Simulation summary

a single Cu adatom on Co(0001) with Mo in a quarter of its top layer | RPBE (remark: the added element's arrangement is assumed) | distance to the nearest Co atom (at the easiest hop's saddle): 2.33 Å | height above the clean surface's outermost atom (at the easiest hop's saddle): 2.00 Å | Bader charge (at the easiest hop's saddle): 0.00 e | magnitude of its Hirshfeld spin moment (at the easiest hop's saddle): 0.01 μB